Calculations on NiMnSe4 (space group P2/m) with r2SCAN+rVV10 yield a Ni 3d orbital occupancy per atom of 8.6, an occupied Ni 3d band centre relative to EF of -2.89 eV, a Mn 3d orbital occupancy per atom of 5.3, an occupied Mn 3d band centre relative to EF of -3.58 eV, a Se 4p orbital occupancy per atom of 4.4 and an occupied Se 4p band centre relative to EF of -3.46 eV.
With r2SCAN, we obtain for CaTaAsO₆ (space group #163) a Ta 5d orbital occupancy per atom of 2.3, a centroid of the occupied Ta 5d PDOS (E_VBM = 0) of -3.31 eV, an As 4s orbital occupancy per atom of 0.6, a centroid of the occupied As 4s PDOS (E_VBM = 0) of -8.59 eV, an As 4p orbital occupancy per atom of 1.1 and a centroid of the occupied As 4p PDOS (E_VBM = 0) of -5.04 eV.
Calculations on Rb₅SrNbAs₄ (space group #9) with r2SCAN+rVV10 yield a Rb 4p orbital occupancy per atom of 6.0, a centroid of the occupied Rb 4p PDOS (E_VBM = 0) of -11.84 eV, a Nb 4d orbital occupancy per atom of 4.1, an As 4s orbital occupancy per atom of 1.7, a centroid of the occupied As 4s PDOS (E_VBM = 0) of -9.19 eV and an As 4p orbital occupancy per atom of 4.4.
Calculations on SrAu₁₀Bi (space group #47) with r2SCAN yield an Au 5d orbital occupancy per atom of 9.8, an occupied Au 5d band centre relative to EF of -4.32 eV, a Bi 6s orbital occupancy per atom of 2.0, an occupied Bi 6s band centre relative to EF of -10.94 eV, a Bi 6p orbital occupancy per atom of 3.3 and an occupied Bi 6p band centre relative to EF of -2.55 eV.
With r2SCAN, we obtain for MnFeNiSi (space group #216) a Mn 3d orbital occupancy per atom of 5.8, an occupied Mn 3d band centre relative to EF of -2.62 eV, a Fe 3d orbital occupancy per atom of 7.1, an occupied Fe 3d band centre relative to EF of -1.83 eV, a Ni 3d orbital occupancy per atom of 8.8 and an occupied Ni 3d band centre relative to EF of -2.90 eV.
Calculations on C₁₀H₄Cl₂N₂S (space group #2) with r2SCAN+rVV10 yield a S 3p orbital occupancy per atom of 3.2, a centroid of the occupied S 3p PDOS (E_VBM = 0) of -4.57 eV, a Cl 3p orbital occupancy per atom of 5.0 and a centroid of the occupied Cl 3p PDOS (E_VBM = 0) of -4.09 eV.
With r2SCAN, we obtain for Fe2Pd8Bi (space group C2/m) a Fe 3d orbital occupancy per atom of 6.3, an occupied Fe 3d band centre relative to EF of -4.02 eV, a Pd 4d orbital occupancy per atom of 9.4, an occupied Pd 4d band centre relative to EF of -2.91 eV, a Bi 6s orbital occupancy per atom of 1.7 and an occupied Bi 6s band centre relative to EF of -11.43 eV.
With r2SCAN+U, we obtain for BaVAs2O8 (space group P21/c) an As 4p orbital occupancy per atom of 1.2, a centroid of the occupied As 4p PDOS (E_VBM = 0) of -6.06 eV, an O 2p orbital occupancy per atom of 5.0 and a centroid of the occupied O 2p PDOS (E_VBM = 0) of -3.71 eV.
Calculations on SrRhCuIn (space group #160) with r2SCAN yield an In 5p orbital occupancy per atom of 2.6 and an occupied In 5p band centre relative to EF of -2.59 eV.
Calculations on Sr₃CaFe₄O₁₂ (space group #123) with r2SCAN+U yield a Fe 3d orbital occupancy per atom of 5.6, an occupied Fe 3d band centre relative to EF of -6.11 eV, an O 2p orbital occupancy per atom of 5.1 and an occupied O 2p band centre relative to EF of -2.71 eV.
Calculations on Ag₄CuF₅ (space group #87) with r2SCAN yield an Ag 4d orbital occupancy per atom of 9.8, an occupied Ag 4d band centre relative to EF of -2.77 eV, a Cu 3d orbital occupancy per atom of 9.1, an occupied Cu 3d band centre relative to EF of -2.50 eV, a F 2p orbital occupancy per atom of 5.7 and an occupied F 2p band centre relative to EF of -4.45 eV.
With r2SCAN, we obtain for Ga₃PSe₃ (space group #31) a Ga 4s orbital occupancy per atom of 1.0, a centroid of the occupied Ga 4s PDOS (E_VBM = 0) of -7.77 eV, a Ga 4p orbital occupancy per atom of 1.8, a P 3p orbital occupancy per atom of 3.7, a centroid of the occupied P 3p PDOS (E_VBM = 0) of -3.87 eV and a Se 4p orbital occupancy per atom of 4.4.
With r2SCAN+rVV10, we obtain for Rh₃SeI₇ (space group #156) a Rh 4d orbital occupancy per atom of 8.0, a centroid of the occupied Rh 4d PDOS (E_VBM = 0) of -2.35 eV, a Se 4p orbital occupancy per atom of 4.2, a centroid of the occupied Se 4p PDOS (E_VBM = 0) of -3.05 eV, an I 5p orbital occupancy per atom of 5.1 and a centroid of the occupied I 5p PDOS (E_VBM = 0) of -2.69 eV.
With r2SCAN+rVV10, we obtain for Pb₃GeBr₆Cl₂ (space group #12) a Br 4p orbital occupancy per atom of 5.3, a centroid of the occupied Br 4p PDOS (E_VBM = 0) of -2.06 eV, a Cl 3p orbital occupancy per atom of 5.5 and a centroid of the occupied Cl 3p PDOS (E_VBM = 0) of -2.52 eV.
Calculations on C₁₂H₁₂Na₂O₁₄Rb₂ (space group #2) with r2SCAN+rVV10 yield an O 2p orbital occupancy per atom of 4.7 and a centroid of the occupied O 2p PDOS (E_VBM = 0) of -3.02 eV.
With r2SCAN, we obtain for Ba₂CuAu (space group #26) a Ba 5p orbital occupancy per atom of 6.0, an occupied Ba 5p band centre relative to EF of -14.35 eV, a Cu 3d orbital occupancy per atom of 9.9, an occupied Cu 3d band centre relative to EF of -2.71 eV, an Au 5d orbital occupancy per atom of 9.8 and an occupied Au 5d band centre relative to EF of -4.78 eV.
With r2SCAN, we obtain for Sr₂Ir₃ZnSi₄ (space group #115) an Ir 5d orbital occupancy per atom of 8.3, an occupied Ir 5d band centre relative to EF of -3.12 eV, a Zn 3d orbital occupancy per atom of 9.9, an occupied Zn 3d band centre relative to EF of -7.78 eV, a Si 3p orbital occupancy per atom of 3.0 and an occupied Si 3p band centre relative to EF of -3.69 eV.
With r2SCAN, we obtain for BaAl₂As₂O₇ (space group #155) an As 4p orbital occupancy per atom of 1.7, a centroid of the occupied As 4p PDOS (E_VBM = 0) of -3.47 eV, an O 2p orbital occupancy per atom of 5.1 and a centroid of the occupied O 2p PDOS (E_VBM = 0) of -2.71 eV.
Calculations on Yb₆IrO₁₂ (space group #148) with r2SCAN yield an Yb 5d orbital occupancy per atom of 1.1, a centroid of the occupied Yb 5d PDOS (E_VBM = 0) of -3.31 eV, an Yb 4f orbital occupancy per atom of 13.1, a centroid of the occupied Yb 4f PDOS (E_VBM = 0) of -1.51 eV, an Ir 5d orbital occupancy per atom of 6.1 and a centroid of the occupied Ir 5d PDOS (E_VBM = 0) of -5.10 eV.
With r2SCAN, we obtain for TaNiRuIr (space group Pmmm) an Ir 5d orbital occupancy per atom of 7.9 and an occupied Ir 5d band centre relative to EF of -3.62 eV.
With r2SCAN+rVV10, we obtain for K₂YCrSe₄ (space group #10) a K 3p orbital occupancy per atom of 6.0, a centroid of the occupied K 3p PDOS (E_VBM = 0) of -13.69 eV, an Y 4d orbital occupancy per atom of 1.8, a Cr 3d orbital occupancy per atom of 4.6, a centroid of the occupied Cr 3d PDOS (E_VBM = 0) of -1.93 eV and a Se 4p orbital occupancy per atom of 4.9.
Calculations on YPd9Al2 (space group P4/mmm) with r2SCAN yield an Y 4d orbital occupancy per atom of 2.0, an occupied Y 4d band centre relative to EF of -2.69 eV, a Pd 4d orbital occupancy per atom of 9.3, an occupied Pd 4d band centre relative to EF of -2.73 eV, an Al 3p orbital occupancy per atom of 1.9 and an occupied Al 3p band centre relative to EF of -3.90 eV.
With r2SCAN+U+rVV10, we obtain for LiSrMnCl6 (space group C2) a Mn 3d orbital occupancy per atom of 5.0, a centroid of the occupied Mn 3d PDOS (E_VBM = 0) of -3.78 eV, a Cl 3p orbital occupancy per atom of 5.6 and a centroid of the occupied Cl 3p PDOS (E_VBM = 0) of -1.93 eV.
With r2SCAN, we obtain for Hf3Fe8Ga (space group R3m) a Ga 4p orbital occupancy per atom of 2.6 and an occupied Ga 4p band centre relative to EF of -3.44 eV.